First-principles data

When Ba2YLuAu2Te6 [#12] is calculated with PET-OMat-S (machine-learned potential) (remark: without LO-TO splitting), the top zone-centre optical mode is 152 1/cm.
When WMo2Ni2 [#107] is calculated with PET-OMat-S (machine-learned potential) (remark: without LO-TO splitting), the top zone-centre optical mode is 244 1/cm.
When Pb3CdS2Se2 [#166] is calculated with MACE-MPA-0 (machine-learned potential) (remark: without LO-TO splitting), the top zone-centre optical mode is 239 1/cm.
When PdFe2CoNi [#99] is calculated with PET-OMat-S (machine-learned potential) (remark: without LO-TO splitting), the top zone-centre optical mode is 265 1/cm.
We ran HSE06 hybrid DFT on TiNi4Zn2Ge [#123] (remark: without LO-TO splitting) and found that its top zone-centre optical mode is 285 1/cm.
When hcp cobalt [#194] is calculated with DFT (PBEsol) (remark: without LO-TO splitting), the top zone-centre optical mode is 268 1/cm.
When FeIr4Mg3 [#123] is calculated with DFT (PBEsol) (remark: without LO-TO splitting), the top zone-centre optical mode is 379 1/cm.
We ran r2SCAN+D3(BJ) on C22H24Se4 [#2] (lattice parameters set to C22H24S4 values) (remark: without LO-TO splitting) and found that its top zone-centre optical mode is 3215 1/cm.
When Au4CuIn [#216] is calculated with MACE-MPA-0 (machine-learned potential) (remark: without LO-TO splitting), the top zone-centre optical mode is 218 1/cm.
When Cd2AlBiO6 [R3] is calculated with SevenNet-0 (machine-learned potential) (remark: without LO-TO splitting), the top zone-centre optical mode is 601 1/cm.
When C6H14Cl4CoP2 [#14] is calculated with SevenNet-0+D3(BJ) (machine-learned potential) (remark: without LO-TO splitting), the top zone-centre optical mode is 3088 1/cm.
When Au2NiSn [#160] is calculated with DFT (PBEsol) (remark: without LO-TO splitting), the top zone-centre optical mode is 209 1/cm.